Simulation summary

At the DFT (PBE) level, a TaVC(11-20) slab (space group #156) (d_slab = 6.0 Å) shows a density of states N(E) averaged over approximately EF ± 0.2 eV of 0.976 states/eV per atom.